{"formula": "amorphous Al₂O₃ with 7.2×10¹⁴ OH/cm²", "case": "reaction MoOF4 → MoOF3* + F* (with one of the surface's OH pulled off it and onto the Mo), 1.11 nm² surface unit cell", "xc": "ωB97M-V//r²SCAN+rVV10", "remark": "not checked against measurements; one patch of a glass that a learned potential made; the slab has a lower form", "ΔE, separated reactants → adsorbed products [eV]": -2.08}
{"formula": "surface reaction TaH* + H* → Ta* + H₂* on the Si-terminated TaSi₂(101̄2) surface", "xc": "rev-vdW-DF2", "remark": "this method puts whole depositions too far uphill; the surface itself rearranges", "ΔE of reaction with adsorbates at infinite separation [eV]": 0.90}
{"formula": "clean (0001) facet of Ru", "case": "reaction Ru(EtCp)2 → C14H17Ru* + H* (by C-H scission; Ru(EtCp)2 = bis(ethylcyclopentadienyl)ruthenium) at a full inhibitor layer of pentanenitrile (bound by BuCN → C5H8N* + ½ H2; 2.5 per nm²), 1.57 nm² surface unit cell", "xc": "optB88-vdW//r²SCAN+rVV10", "remark": "not checked against measurements", "ΔE, separated reactants → adsorbed products [eV]": -0.29}
{"formula": "the reaction CH2NH2* → CH2* + NH2* on Si-terminated C54-TiSi2(111)", "xc": "optB88-vdW//rev-vdW-DF2", "remark": "not checked against measurements", "ΔE of reaction with adsorbates at infinite separation [eV]": -0.54}
{"formula": "reaction IrCp(CO)* → Ir(CO)* + (Cp)* on Ir(211)", "xc": "rev-vdW-DF2", "remark": "this method puts whole depositions too far uphill", "ΔE of reaction with adsorbates at infinite separation [eV]": -0.41}
{"formula": "the reaction NO* → N* + O* on Al-terminated Al3Ti(110)", "xc": "RPBE//rev-vdW-DF2", "remark": "not checked against measurements", "ΔE of reaction with adsorbates at infinite separation [eV]": -3.47}
{"formula": "amorphous Si4O5N2", "case": "reaction Si-O + NH3 → Si-NH2 + H-O of one molecule with one Si-O bond, lowest found in a search over such bonds", "xc": "rev-vdW-DF2 on r²SCAN+rVV10 geometries", "remark": "the same calculation in r2SCAN+rVV10 missed its lab check on reaction energies; a learned potential made the glass", "energy of reaction from the separated gas molecule and glass, negative when energetically favored [eV]": -0.42}
{"formula": "elementary step Al(N(CH₃)₂)(C₂H₅)* → Al(C₂H₅)* + N(CH₃)₂* over γ-TiAl(110) with Al termination", "xc": "RPBE//rev-vdW-DF2", "remark": "this method puts whole depositions too far uphill", "ΔE of reaction with adsorbates at infinite separation [eV]": 0.14}
{"formula": "*CH₃N(CH₃)CHO → *CH₃N(CH₃)CO + *H over Cu(111)", "xc": "RPBE//rev-vdW-DF2", "remark": "not checked against measurements", "ΔE of reaction with adsorbates at infinite separation [eV]": 0.52}
{"formula": "amorphous SiO₂ with 4.1×10¹⁴ OH/cm²", "case": "reaction O-H* + Hf(NMe2)4 → O-Hf(NMe2)3* + HNMe2 (Hf(NMe2)4 = tetrakis(dimethylamido)hafnium) at a full inhibitor layer of pivalic acid (bound by tBuCOOH + OH* → C5H9O2* + H2O; 2.8 per nm²), 1.45 nm² surface unit cell", "xc": "rev-vdW-DF2//r²SCAN+rVV10", "remark": "not checked against measurements; one patch of a glass that a learned potential made; the slab has a lower form", "ΔE, separated reactants → adsorbed products [eV]": -0.21, "reaction energy to the fully separated products, referenced to the separated reactants [eV]": -1.00}
{"formula": "amorphous SiC:H dielectric whose H atomic fraction is 42% (represented by Si₄₀C₄₄H₆₀)", "case": "reaction Si-C + H2 → Si-H + H-C of one molecule with one Si-C bond, at one 2.1 Å bond picked for a low product, with the attacked Si bonded to 4 C, and the leaving C to 4 Si at angles of 98°, 109° and 128° to the bond", "xc": "rev-vdW-DF2 on r²SCAN+rVV10 geometries", "remark": "the same calculation in r2SCAN+rVV10 missed its lab check on reaction energies; the glass is a bond-switching model", "energy of reaction from the separated gas molecule and glass, negative when energetically favored [eV]": -0.65}
{"formula": "H atom transfer from adsorbed COH to the Si-terminated (112) surface of tetragonal MoSi₂, leaving CO*", "xc": "r²SCAN+rVV10//rev-vdW-DF2", "remark": "not checked against measurements", "ΔE of reaction with adsorbates at infinite separation [eV]": -0.32}